We ran r²SCAN, against HSE06's band edges on a Ga-on-Ge substitution in BeGeN2 [Pmc2_1] and found that its Ga acceptor level above the valence band maximum is 0.45 eV and its depth of the deepest CTL from the closest band edge is 0.45 eV.